DFT results

Hg2ZnTeS2 (space group Imm2), (100) surface, 4.3 Å film by DFT (PBE) => IP 5.54 eV